Calculated properties

crystal	system	functional	remark	result
Ge-alloyed polar Pca2₁ ZrO2 with Ge on 6.25% of cation sites	epitaxially strained to the (111) plane of the polar phase at +2% biaxial strain, in its own lowest-energy orientation, single Zr30Ge2O64 SQS	r2SCAN+rVV10	the best-oriented polar phase is strongly distorted	mean q_B(Ge) 2.52 e; mean q_B(Zr) 2.69 e; mean q_B(O) -1.34 e
Hf0.5Zr0.5O2 with the monoclinic P21/c structure and 6.25% cationic substitution by Ge	epitaxially strained to the (001) plane of the polar phase at -1% biaxial strain, in its own lowest-energy orientation, single Hf15Zr15Ge2O64 SQS	r2SCAN+rVV10	-	mean q_B(Ge) 2.52 e; mean q_B(Hf) 2.72 e; mean q_B(Zr) 2.68 e; mean q_B(O) -1.34 e